With DFT (r2SCAN), we obtain for Ag3Sc(PO4)2 (C2/m) a shortest P–O bond length of 1.52 angstrom, a shortest Sc–O bond length of 2.06 angstrom and a shortest Ag–O bond length of 2.17 angstrom.

Calculations on LiAl2(OH)6Cl (P63/mcm) with r2SCAN+rVV10 yield a shortest O–H bond length of 0.97 angstrom, a shortest Al–O bond length of 1.89 angstrom, a shortest Li–O bond length of 2.10 angstrom and a shortest H–Cl bond length of 2.29 angstrom.